Calculated properties

1. Sc2GaN3 in C2/m, -3% uniaxial strain along [100]: PBE (remark: doubtful) effective mass of electrons 0.36 m0
2. O5 Ru1 W1 in Amm2, #38: PBE a-axis length 3.762 Å, lattice constant b 3.945 Å, lattice parameter c 12.43 Å, density 6.567 g/cm³, average nearest-neighbor distance 1.896 Å
3. Ag3 Au3 Sn2 in Pm, #6, +4.5% shear strain between [001] and [010]: PBEsol E$_{strained}$ − E$_{unstrained}$ 0.251 meV per atom, shear stress τ 0.087 GPa
4. Hf1 O8 Si2 Zr1 in Cmm2, #35: PBE density 6.021 g/cm³, average nearest-neighbor distance 1.853 Å, a-axis length 6.435 Å, lattice constant b 6.446 Å, lattice parameter c 6.036 Å, average nearest-neighbor distance at the 6-coordinate Si site 1.849 Å
5. LaAgO2 in R-3m: PBE+D3(BJ) (remark: without LO-TO splitting) top zone-centre optical mode 567 1/cm
6. β-NaFeO2-type zinc germanium nitride, +4.5% biaxial strain in the (001) plane: LDA directionally averaged hole effective mass (harmonic mean) 0.391 m0, E$_{strained}$ − E$_{unstrained}$ 53.11 meV per atom, mean biaxial stress (tension positive) 15.60 GPa
7. Co2 Ni1 Ru1 Si8 in R3m, #160, -4.5% uniaxial strain along [11-20], other dimensions held: SevenNet-0 (machine-learned potential) E$_{strained}$ − E$_{unstrained}$ 15.70 meV per atom, tension-positive uniaxial stress -8.569 GPa
8. Ag3 C1 Y1 in Pm$\bar{3}$m, #221: LDA DOS within ~0.2 eV of E$_{F}$ 0.743 states/eV per atom, G$_{Hill}$ 27.50 GPa, aggregate Young's modulus Y (VRH) 77.07 GPa, elastic constant C$_{11}$ 171.4 GPa, elastic constant C$_{12}$ 109.7 GPa, elastic constant C$_{44}$ 25.45 GPa
9. Mg3Zn5Te8 in Pm: HSE06@PBE computed energy gap 2.33 eV
10. SiGe in P21/m, -1.2% biaxial strain in the (001) plane: Tersoff (force field) lowest optical-branch frequency at the BZ center (negative for an imaginary mode) 126.1 1/cm
11. MgZn2O3 in Cmc21, Cmc21 order with 56% unlike pairs: rigid-ion Morse (force field) volume per atom 11.8 Å^3/atom
12. Mo2 S1 Se7 W2 in P3m1, #156, -0.8% biaxial strain in the (0001) plane: PBE+D3(BJ) directionally averaged hole effective mass (harmonic mean) 1.169 m0, E$_{strained}$ − E$_{unstrained}$ 1.963 meV per atom, mean biaxial stress (tension positive) -1.929 GPa